Computed values

- tetragonal tantalum pentoxide (Ta<sub>2</sub>O<sub>5</sub>) in I4/mmm, no. 139: LDA density 5.749 g/cm³, mean distance to the nearest neighbour 1.886 Å, lattice constant a 5.185 Å, lattice constant c 9.495 Å, shortest distance from Ta to another atom 1.865 Å [experimental value: Ta2O5 (phase not stated): density 8.2 g/cm³ (given as specific gravity)]
- tetragonal SnPbCa<sub>2</sub>O<sub>6</sub> in P4/mmm, no. 123: PBEsol density 6.008 g/cm³, mean distance to the nearest neighbour 2.203 Å, lattice constant a 5.811 Å, lattice constant c 4.109 Å, mean distance from the Ca site to its 12 nearest neighbours 2.906 Å
- NiCu in Pm-3m: PBEsol density 9.355 g/cm³, mean distance to the nearest neighbour 2.415 Å, lattice constant a 2.789 Å, mean distance from the Cu site to its 8 nearest neighbours 2.415 Å
- hexagonal AlHf<sub>4</sub>ScN<sub>2</sub> in P-6m2, no. 187: PBEsol density 10.38 g/cm³, mean distance to the nearest neighbour 2.432 Å, lattice constant a 3.186 Å, lattice constant c 14.81 Å, mean distance from the Hf site to its 3 nearest neighbours 2.228 Å